First-principles data

At the HSE06 on r²SCAN geometries level, a Zn atom (bonded to 5 O at 1.95 to 2.31 Å) in a-InGaZnO$_4$ (cooling rate 3 K/ps) (defect-free, quenched sample 5) (remark: such values missed their lab check; a learned potential made the glass) shows a quadrupole coupling C_Q of ⁶⁷Zn of -15.8 MHz.